DFT results

| formula | functional | maximum longitudinal piezoelectric constant e33 [C m⁻²] | largest d33 over all crystal orientations [pC/N] | g33,max [mV m/N] | largest shear piezoelectric strain constant [pC/N] | hydrostatic piezoelectric charge coefficient [pC/N] | maximum electromechanical coupling coefficient k_t² [%] |
|---|---|---|---|---|---|---|---|
| CuPt-ordered GaAlAs₂ | r²SCAN | 0.18 | 1.5 | 14.6 | 2.7 | 0.0 | 0.2 |